Within BEEF-vdW, a neutral Ru vacancy (site 3 of 7) in monoclinic Ti3Ta2Nb2Ru7 [No. 6] (28-atom supercell) is found to have a density of states within about 0.4 eV of the Fermi energy of 0.701 states/eV per atom.
As at the Te position (site 1 of 2) in triclinic Ge6S3SeTe2 [No. 1] (substitution level 1/4) was studied in DFT-HSE06 (remark: doubtful: it includes the strain energy of another functional's geometry), where its substitution energy E_sub equals 0.50 eV.
A sheet of CrPS3Te [C2/m] (1 layer) was studied in DFT-r2SCAN, where its harmonic average of the effective mass of holes over crystal directions equals 1.620 m₀ and its maximum spin magnetic moment on a single atom equals 2.889 μB.
pyrite-type platinum dioxide was studied in DFT-PBEsol, where its mean atomic volume equals 9.9 Å^3/atom.
In substituting for Al in Heusler TiCo2Al [Fm-3m] (1 in 8) was studied in DFT-r2SCAN, where its density of states within about 0.4 eV of the Fermi energy equals 0.368 states/eV per atom, its degree of spin polarisation around EF equals 73.46 %, its total magnetic moment per cell equals 8.001 μB and its maximum spin magnetic moment on a single atom equals 0.920 μB.
A neutral Au vacancy (10-fold site) in CaPd4Au8 [C2/m] (26-atom cell, from the pure elements) was studied in DFT-PBEsol, where its ΔEf equals 1.14 eV.
Within DFT-PBEsol, the (100) surface of LaRu2Ge2 [I4/mmm] (4.3 Å film) is found to have a surface energy per unit area of 1.81 J m⁻².
The (001) surface of FeAl [Imma] (12.3 Å film) was studied in DFT-r2SCAN, where its net magnetic moment μ equals 1.19 μB/atom.
Within HSE06+D3(BJ), a 2D sheet of rhombohedral BiSbSeTe2 [No. 166] (3 ML) is found to have an electron effective mass m* of 0.09 m₀.
Within DFT-r2SCAN, a (100)-oriented surface of monoclinic vanadium sesquioxide [No. 12] (19.9-Å-thick slab) is found to have a mean nearest-neighbour distance of 1.914 Å, a film thickness (nucleus to nucleus) of 19.14 Å and a separation of the closest pair of atoms of 1.776 Å.
The (10-10) surface of Hf5In [P-62m] (9.4 Å film) was studied in r2SCAN+D3(BJ), where its density of states within about 0.2 eV of the Fermi energy equals 1.078 states/eV per atom.
A film with its surfaces parallel to the (11-20) planes of TiTaZnC (ca. 9 Å thick, in the ordered crystal's own setting) was studied in HSE12s+SOC, where its computed Eg equals 0.00 eV.
Cd substituting for Ir (next to 3 Ir and 7 Si) in Ir4Si5 [P21/m] (1 in 16) was studied in DFT-r2SCAN, where its density of states within about 0.4 eV of the Fermi energy equals 0.154 states/eV per atom.
Within DFT-r2SCAN, a (110)-oriented surface of cubic niobium monoxide [No. 221] (3.9-Å-thick slab) is found to have a density of states within about 0.2 eV of the Fermi energy of 0.780 states/eV per atom.
The (100) surface of YbCu2Si2 [I4/mmm] (5.9 Å film) was studied in v2-sregTM, where its work function equals 4.25 eV.
Within r2SCAN+rVV10, Fe at the Co position in cubic Rh7Co [No. 225] (substitution level 1/4) (remark: not the ground state) is found to have a substitution energy E_sub of -0.55 eV.